Calculations on SnAu2Cu3 [C2] with r2SCAN+SOC yield a DOS within ~0.4 eV of E_F of 0.271 states/eV per atom.